Simulation summary

Crystal	Space group	Functional	Result
cubic potassium hexahydridosilicate	#225	r2SCAN meta-GGA	mean energy to give off all its H2 0.66 eV per molecule; mass that it can give off as H2 5.38 %
orthorhombic Co13Pd3	#38	r2SCAN meta-GGA	net moment 1.56 μB per atom